Calculated properties

Formula & Space group & Theory & Result \\
\hline
V5Mo2 & I4/mmm & GGA-PBEsol & single-crystal elastic constant C33 332.3 GPa; single-crystal elastic constant C44 32.27 GPa; ν (Hill average) 0.386; longitudinal wave speed c_L in a polycrystal 6.122 km s⁻¹; transverse sound velocity v_t of the polycrystalline aggregate 2.636 km s⁻¹; θ_D from the mean sound velocity 371.8 K \\
niobium tin sulfide (NbSn2S6) & R-3 & HSE06+D3(BJ) & single-crystal elastic constant C33 44.36 GPa; single-crystal elastic constant C44 14.77 GPa; ν (Hill average) 0.243 \\